Compound; System; Method; Remark; ¹¹⁵In nuclear quadrupole coupling constant (C_Q) [MHz]; Quadrupolar asymmetry parameter ηQ
amorphous InGaZnO4 of low density (5.53 g/cm³); In atom (bonded to 6 O at 2.14 to 2.29 Å), defect-free, quenched sample 6; r²SCAN; "such values missed their lab check, which had only other elements; a learned potential made the glass"; 168; 0.37